r²SCAN run on V2PtC in #194, (10-10) facet finished: work function = 4.70 eV
r²SCAN run on CdSb-type zinc monoarsenide finished: energy of formation = -0.20 eV per atom
the RPA on a reaction (on r²SCAN's orbitals, with some energies from r²SCAN) run on MgCuAs in #129 (remark: with the correction of another form of a product) finished: energy given off on taking up solid S by the RPA = 2.18 eV per S atom
r²SCAN+rVV10 run on CaSc2Te4 in #10 finished: energy of formation = -1.56 eV per atom
r²SCAN run on AgInSiS4 in #82 finished: shear modulus = 15 GPa, Young's modulus = 39.3 GPa
r²SCAN run on NaPd5Si2 in #139, (100) facet finished: work function = 4.24 eV
HSE06 run on magnesium metasilicate (MgSiO3) in #2 finished: theoretical least direct gap = 6.24 eV [observed: MgSiO3 (enstatite, Pbca): band gap = 8.8 eV (300 K, normal-incidence specular reflectance)]
r²SCAN run on TiSn2 in #70, (111) facet finished: work function = 4.07 eV
r²SCAN run on ScGeSe3 in Cmc21 finished: density = 4.73 g/cm³, energy above competing phases = 108 meV/atom, cohesive energy = 4.12 eV/atom, states at Fermi level = 0.23 per eV per atom
r²SCAN run on CaCd3O4 in Cmmm, (010) surface finished: surface energy = 0.78 J/m²
r²SCAN run on CuAsSe in #60 finished: energy of formation = -0.17 eV per atom
DD-r²SCANH with spin-orbit coupling run on Sr3Si4P6 in #11 finished: excess of the least direct gap over the band gap by DD-r2SCANH = 0.00 eV
r²SCAN run on Mn3Co in Cmcm, (221) surface finished: work function = 4.58 eV
r²SCAN run on ErTiP in #129 finished: shear modulus = 72.9 GPa, Young's modulus = 181 GPa
r²SCAN run on Ti4PdZn in #123, (110) facet finished: work function = 4.26 eV
r²SCAN+D4 run on C6H7O2N3 in P212121 finished: energy of formation = -0.15 eV per atom
HSE06 run on Ruddlesden–Popper Sr3V2O7 in #139 finished: theoretical least direct gap = 2.12 eV, density = 5.28 g/cm³, energy above competing phases = 11 meV/atom
HSE06, with r²SCAN's spin-orbit correction run on chalcopyrite copper gallium diselenide in #122 finished: theoretical band gap in the cell = 1.34 eV [observed: band gap = 1.67 eV (chalcopyrite, direct)]
RPBE run on SbSe2 in #12, compare: mixture finished: volume in RPBE = 41.18 Å³ per atom, formation energy in RPBE = -0.195 eV per atom
r²SCAN run on Cu2Al2TeS3 in #5, (11-1) facet finished: surface energy = 0.49 J/m²
r²SCAN+rVV10 run on Cs2Te2 in #194 finished: energy of formation = -1.06 eV per atom
r²SCAN run on NaAg4F5 in #87 finished: volume = 13.7 Å³ per atom
r²SCAN run on Ni3Rh13 in #38 finished: density = 11.84 g/cm³, energy above competing phases = 33 meV/atom, cohesive energy = 5.26 eV/atom, states at Fermi level = 1.20 per eV per atom
r²SCAN run on CuCd2InSe4 in #8 finished: bulk modulus = 53 GPa